First-principles data

* GeSiCSn (space group #186): vdW-DF-cx electronic DOS in a window of about ±0.4 eV centered on the Fermi energy 0.075 states/eV per atom